First-principles data

formula  space group  case  theory  remark  result
InP (indium phosphide)  F-43m  antimony on the phosphorus sublattice at the In-core 30° Shockley partial dislocation, Burgers vector 1/6⟨112⟩, line along ⟨110⟩, glide plane (111), core structure: glide set, with its core atoms paired along the line, one defect per 16.7 Å of line  dielectric-dependent r2SCAN hybrid on r2SCAN geometries  the same calculation in r2SCAN missed its lab check in Si  defect–dislocation interaction energy at defect charge q = 0, with attraction counted as positive 0.34 eV
GaAs (gallium arsenide)  F-43m  Ga-site Ti impurity at the Lomer edge dislocation with As core, Burgers vector 1/2⟨110⟩, line along ⟨110⟩, glide plane (001), core structure: 5/7 ring, one defect per 16.0 Å of line  DFT-r2SCAN  this method missed its lab check in Si; may be much too strong, as the cell's other dislocations add to the shear; includes the potential of a charged line, which depends on the cell; the crystal between the cell's cores is strongly sheared  binding energy to the dislocation (positive = attractive) at a Fermi level 0.24 eV above the VBM 0.35 eV; binding energy to the dislocation (positive = attractive) at a Fermi level 0.37 eV above the VBM 0.61 eV
AlP (aluminum phosphide)  F-43m  copper on the aluminum sublattice at the P-core 30° Shockley partial dislocation, Burgers vector 1/6⟨112⟩, line along ⟨110⟩, glide plane (111), core structure: glide set, with its core atoms paired along the line, one defect per 15.5 Å of line  HSE06 on r2SCAN geometries  the same calculation in r2SCAN missed its lab check in Si; includes the potential of a charged line, which depends on the cell  defect–dislocation interaction energy at defect charge q = -1, with attraction counted as positive 1.01 eV; defect–dislocation interaction energy at defect charge q = -2, with attraction counted as positive 0.81 eV
Mo  Im-3m  P on Mo's site at the ⟨100⟩ edge dislocation, Burgers vector ⟨100⟩, line along ⟨011⟩, glide plane (011), one defect per 8.9 Å of line  RPBE on PBEsol geometries  the same calculation in r2SCAN missed its lab check in other metals  binding energy to the dislocation (positive = attractive) 2.55 eV
Si (silicon)  Fd-3m  Zn substituting for Si at the 30° Shockley partial, Burgers vector 1/6⟨112⟩, line along ⟨110⟩, glide plane (111), core structure: glide set, with its core atoms paired along the line, one defect per 15.4 Å of line  HSE06 on r2SCAN geometries  the same calculation in r2SCAN missed its lab check  dislocation binding energy with the Fermi level at the middle of the band gap, positive if attractive, defect charge -1 in the bulk and 0 at the dislocation core 0.88 eV; defect–dislocation interaction energy at defect charge q = 0, with attraction counted as positive 1.23 eV; defect–dislocation interaction energy at defect charge q = -1, with attraction counted as positive 0.81 eV; defect–dislocation interaction energy at defect charge q = -2, with attraction counted as positive 0.47 eV
SiC (silicon carbide)  F-43m  Si-site Be impurity at the Lomer edge dislocation with C core, Burgers vector 1/2⟨110⟩, line along ⟨110⟩, glide plane (001), core structure: 5/7 ring, one defect per 12.3 Å of line  HSE06 on r2SCAN geometries  the same calculation in r2SCAN missed its lab check in Si; the crystal between the cell's cores is strongly sheared  dislocation binding energy with the Fermi level at the middle of the band gap, positive if attractive, defect charge -1 in the bulk and 0 at the dislocation core 1.12 eV; defect–dislocation interaction energy at defect charge q = 0, with attraction counted as positive 1.98 eV; defect–dislocation interaction energy at defect charge q = -2, with attraction counted as positive 0.93 eV
GaN (gallium nitride)  P63mc  Li interstitial at an a-type TED, Burgers vector 1/3⟨11-20⟩, line along [0001], glide plane (1-100), core structure: 8 ring, one defect per 10.4 Å of line  dielectric-dependent r2SCAN hybrid on r2SCAN geometries  the same calculation in r2SCAN missed its lab check in Si; the clean core has a lower form, which was corrected for; the core shifts or is rebuilt, so it depends on the defects' spacing  defect–dislocation interaction energy at defect charge q = +1, with attraction counted as positive 2.26 eV
AlN (aluminum nitride)  P63mc  oxygen interstitial at a perfect basal screw dislocation with b = 1/3⟨11-20⟩, Burgers vector 1/3⟨11-20⟩, line along ⟨11-20⟩, core structure: shuffle set, in the middle of a six-membered ring, one defect per 12.4 Å of line  HSE06 on r2SCAN geometries  the same calculation in r2SCAN missed its lab check in Si; the core shifts or is rebuilt, so it depends on the defects' spacing  defect–dislocation interaction energy at defect charge q = 0, with attraction counted as positive 3.99 eV; defect–dislocation interaction energy at defect charge q = +1, with attraction counted as positive 3.95 eV; defect–dislocation interaction energy at defect charge q = -2, with attraction counted as positive 1.45 eV